WC run on Li7TaO6 (space group R3), -2.4% uniaxial strain along [0001] finished: strain-induced change in total energy = 2.266 meV per atom, σ_uniaxial (tensile > 0) = -3.131 GPa
PBEsol run on AlInPAs (space group R3m), +3% biaxial strain in the (0001) plane, other dimensions held finished: strain-induced change in total energy = 21.00 meV per atom, average in-plane stress (tensile positive) = 4.450 GPa
PBEsol run on Hf₂ZrCaO₇ (space group C2), +1% biaxial strain in the (001) plane finished: strain-induced change in total energy = 1.764 meV per atom, average in-plane stress (tensile positive) = 1.842 GPa
r²SCAN run on Si₃C (space group P4̄m2), -0.8% biaxial strain in the (001) plane finished: strain-induced change in total energy = 1.545 meV per atom, average in-plane stress (tensile positive) = -2.035 GPa
r²SCAN+SOC run on Cs2ZnF5 (space group P4/mmm), +2% biaxial strain in the (001) plane, other dimensions held finished: strain-induced change in total energy = 2.319 meV per atom, average in-plane stress (tensile positive) = 0.817 GPa
PBEsol run on thortveitite (scandium disilicate), +1% uniaxial strain along [001] finished: strain-induced change in total energy = 0.596 meV per atom, σ_uniaxial (tensile > 0) = 1.683 GPa
PBEsol run on ZnSeF (space group C2), +2.4% biaxial strain in the (001) plane finished: strain-induced change in total energy = 3.900 meV per atom, average in-plane stress (tensile positive) = 1.208 GPa
MACE-MPA-0 (machine-learned potential) run on Al₄InP₄As (space group R3m), +2% uniaxial strain along [1-100] finished: strain-induced change in total energy = 2.992 meV per atom, σ_uniaxial (tensile > 0) = 2.163 GPa